Simulation summary

When an In atom (bonded to 5 O at 1.97 to 2.47 Å) in InGaZnO₄ in a low-density amorphous state at 4.75 g/cm³ (no defects, quench #1) is calculated with DFT (r2SCAN) (remark: such values missed their lab check, which had only other elements; a learned potential made the glass), the ¹¹⁵In C_Q is -379 MHz and the EFG tensor asymmetry is 0.82.